Simulation summary

formula; symmetry; system; functional; computed electronic band gap [eV]
H₂SeO₃; P1; external pressure of 6 GPa; PBE0@PBE; 6.39
HgCdTe₂; P3m1; +1% equibiaxial strain in (0001); HSE; 0.32
TbTe; P-6m2; -; GGA-PBE; 0.00
CaHCl; P63/mmc; -; SCAN; 4.19